Simulation summary

AlRu (Pm$\bar{3}$m), interstitial N paired with interstitial O, CsCl-type structure, 108-site supercell by DFT-r2SCAN → N–O interatomic distance (most energetically favourable geometry identified) 4.22 angstrom